Calculated properties

DFT (r2SCAN) run on Ga6TiZr (space group P4/mmm, tetragonal) finished: wavelength at the reflectance minimum = 560 nm, dip reflectance = 52 %
DFT (r2SCAN) run on Ga4Pd13Y6 (space group Im-3m, cubic) finished: wavelength at the reflectance minimum = 510 nm, dip reflectance = 42 %
DFT (r2SCAN) run on GaNiPr (space group Pnma, orthorhombic) finished: wavelength at the reflectance minimum = 400 nm, dip reflectance = 47 %
DFT (r2SCAN) run on AgNi4Zr (space group F-43m, cubic) finished: wavelength at the reflectance minimum = 420 nm, dip reflectance = 48 %
DFT (r2SCAN) run on SnPd2Mg (space group P4/mmm, tetragonal) finished: wavelength at the reflectance minimum = 420 nm, dip reflectance = 36 %
DFT (r2SCAN) run on Pd6RhNb2 (space group C2/m, monoclinic) finished: wavelength at the reflectance minimum = 660 nm, dip reflectance = 59 %
DFT (r2SCAN) run on Ni2ZrYP2 (space group P6_3/mmc, hexagonal) finished: wavelength at the reflectance minimum = 550 nm, dip reflectance = 35 %
DFT (r2SCAN) run on Ga8Cu3Pd2 (space group Cmmm, orthorhombic) finished: wavelength at the reflectance minimum = 630 nm, dip reflectance = 66 %
DFT (r2SCAN) run on AuIrHf2 (space group P4/mmm, tetragonal) finished: wavelength at the reflectance minimum = 430 nm, dip reflectance = 27 %
DFT (r2SCAN) run on InHfRu2 (space group P4/mmm, tetragonal) finished: wavelength at the reflectance minimum = 430 nm, dip reflectance = 44 %
DFT (r2SCAN) run on SnZn2AuBa (space group I4mm, tetragonal) finished: wavelength at the reflectance minimum = 480 nm, dip reflectance = 54 %
DFT (r2SCAN) run on Sn2Ta (space group I4/mcm, tetragonal) finished: wavelength at the reflectance minimum = 550 nm, dip reflectance = 48 %